- gaseous (SiH3)2O, name: disiloxane: binary-encounter-Bethe (BEB) theory on Hartree-Fock orbitals with an ωB97M-V threshold (remark: this method missed its lab check) total electron ionization (EI) cross-section maximum 9.23 Å²
- gaseous GaMeEt, name: ethyl(methyl)gallium: binary-encounter-Bethe (BEB) theory on Hartree-Fock orbitals with an ωB97M-V threshold (remark: this method missed its lab check) total electron ionization (EI) cross-section maximum 12.1 Å²